With r²SCAN, we obtain for interstitial hydrogen near the interface between amorphous HfO₂ and the underlying amorphous SiO₂ (4.0 Å deep in the amorphous SiO₂ measured from interface #2, number of bonds: 1 to O for charge +1 e, 1 to Si for charge -1 e) (remark: one site in one model; a metastable level in HSE06; includes a wider rearrangement of the stack; its depth differs with its charge; the same calculation in HSE06 missed its lab check) a defect level (0/-1) above EV of a-HfO₂ of 2.14 eV.

Calculations on missing O atom near the interface of amorphous HfO₂ with amorphous Al₂O₃ (0.5 Å deep in the a-Al₂O₃ layer measured from interface 2, bonded to 2 Al and 1 Hf) with r²SCAN (remark: one site in one model; a metastable level in HSE06; the glass itself may hold the carrier; the same calculation in HSE06 missed its lab check) yield a defect level (0/-1) above EV of a-HfO₂ of 4.18 eV and a defect level (-1/-2) above EV of a-HfO₂ of 4.09 eV.